Computed values

We ran r²SCAN on AuSiF6 (space group P-1) and found that its d_NN(Si–F) is 1.64 Å and its d_NN(Au–F) is 2.13 Å.
We ran r²SCAN on BaAgZn (space group P63/mmc) and found that its d_NN(Ag–Zn) is 2.72 Å and its d_NN(Ba–Ag) is 3.53 Å.
We ran r²SCAN+rVV10 on PbZnO2 (space group Pmn21) and found that its d_NN(Zn–O) is 1.93 Å and its d_NN(Pb–O) is 2.24 Å.
We ran r²SCAN on ScPd6Sb2 (space group C2/m) and found that its d_NN(Sc–Pd) is 2.65 Å and its d_NN(Pd–Sb) is 2.69 Å.
When SrNiHf2N4 (space group Cmcm) is calculated with r²SCAN, the d_NN(Ni–N) is 1.92 Å, the d_NN(Hf–N) is 2.12 Å and the d_NN(Sr–N) is 2.57 Å.
We ran r²SCAN on ScIr4Ga3 (space group P4/mmm) and found that its d_NN(Ir–Ga) is 2.60 Å and its d_NN(Sc–Ir) is 2.72 Å.
When Cs2ReF7 (space group C2/c) is calculated with r²SCAN, the d_NN(Re–F) is 1.94 Å and the d_NN(Cs–F) is 2.91 Å.
When Hf2Nb2Pd (space group I4/mmm) is calculated with r²SCAN, the shortest Nb–Nb bond length is 2.81 Å and the d_NN(Hf–Pd) is 2.89 Å.
We ran r²SCAN on Ca2Pd2Hg (space group Immm) and found that its shortest Pd–Pd bond length is 2.68 Å, its d_NN(Pd–Hg) is 2.76 Å and its d_NN(Ca–Pd) is 2.99 Å.
We ran r²SCAN on PdPtAu (space group P3m1) and found that its d_NN(Pd–Pt) is 2.78 Å and its shortest Au–Au bond length is 2.81 Å.
When Ca2HoSbO6 (space group R3) is calculated with r²SCAN, the d_NN(Sb–O) is 1.98 Å, the d_NN(Ho–O) is 2.18 Å and the d_NN(Ca–O) is 2.32 Å.
We ran r²SCAN on Cu3Ag2Al2 (space group C2/m) and found that its shortest Cu–Cu bond length is 2.45 Å, its d_NN(Cu–Al) is 2.54 Å and its d_NN(Cu–Ag) is 2.68 Å.
We ran r²SCAN on ZrTi3Zn (space group P-1) and found that its shortest Zn–Zn bond length is 2.65 Å, its shortest Ti–Ti bond length is 2.67 Å and its d_NN(Zr–Ti) is 2.88 Å.
When CrMnFe2N (space group P4/mmm) is calculated with r²SCAN, the d_NN(Fe–N) is 1.91 Å, the d_NN(Cr–N) is 1.97 Å and the d_NN(Cr–Mn) is 2.70 Å.
We ran r²SCAN on VFeIrPt (space group Pmmm) and found that its d_NN(Fe–Pt) is 2.66 Å and its d_NN(V–Ir) is 2.66 Å.
When HgC4N2H4Cl2 (space group C2/m) is calculated with r²SCAN+rVV10, the d_NN(C–H) is 1.08 Å, the d_NN(C–N) is 1.33 Å, the d_NN(Hg–N) is 2.41 Å and the d_NN(Hg–Cl) is 2.68 Å.
We ran r²SCAN on La4Ni3In16 (space group P4/mmm) and found that its d_NN(Ni–In) is 2.59 Å, its shortest In–In bond length is 2.87 Å and its d_NN(La–In) is 3.31 Å.
We ran r²SCAN on LaNiGe2Si (space group I4mm) and found that its d_NN(Ni–Si) is 2.27 Å, its d_NN(Ni–Ge) is 2.41 Å and its d_NN(La–Ge) is 3.18 Å.
When K3Na2TcO6 (space group C2/m) is calculated with r²SCAN, the d_NN(Tc–O) is 1.89 Å, the d_NN(Na–O) is 2.39 Å and the d_NN(K–O) is 2.56 Å.
When Zr12AgAl3 (space group P4/mmm) is calculated with r²SCAN, the d_NN(Zr–Al) is 3.06 Å, the shortest Zr–Zr bond length is 3.07 Å and the d_NN(Zr–Ag) is 3.10 Å.
We ran r²SCAN on KSbF4 (space group Pmmn) and found that its d_NN(Sb–F) is 1.95 Å and its d_NN(K–F) is 2.67 Å.
When Sr8Ru3N8 (space group C2/m) is calculated with r²SCAN, the d_NN(Ru–N) is 1.81 Å and the d_NN(Sr–N) is 2.60 Å.
When Zr2Rh5GaB2 (space group P4/mbm) is calculated with r²SCAN, the d_NN(Rh–B) is 2.22 Å, the d_NN(Zr–B) is 2.61 Å and the d_NN(Rh–Ga) is 2.63 Å.
We ran r²SCAN on Rb3Y2PuO6 (space group C2/m) and found that its d_NN(Y–O) is 2.31 Å, its d_NN(Pu–O) is 2.38 Å and its d_NN(Rb–O) is 2.89 Å.